Calculated properties

r2SCAN+rVV10 with HSE06 band edges gives CdSe (111)A (F-43m) contacted by Ta2Si (112) (I4/mcm) (remark: this method failed a lab check: a barrier's change between two metals on one substrate) a Schottky barrier height for electrons of -0.0397 eV and a Schottky barrier height for holes of 1.43 eV.